tetragonal AsGa6P5 [P-4m2] (+0.5% uniaxial strain along [100]) was studied in PBEsol, where its lattice constant c equals 16.37 Å, its density equals 4.366 g/cm³, its mean distance to the nearest neighbour equals 2.365 Å, its shortest distance from As to its first shell of neighbours equals 2.421 Å, its longest distance from As to its first shell of neighbours equals 2.424 Å and its mean transverse strain equals -0.115 %.

Within PBE, PbZrO3 [P4mm] (+1.5% biaxial strain in the (100) plane) is found to have a lattice constant c of 4.384 Å, a density of 7.532 g/cm³, a mean distance to the nearest neighbour of 2.147 Å, a shortest distance from Pb to its first shell of neighbours of 2.562 Å, a longest distance from Pb to its first shell of neighbours of 2.583 Å and a strain normal to the (100) plane of -0.989 %. When unstrained PbZrO3 (Pbam) is measured, the density is 8.3 g/cm³.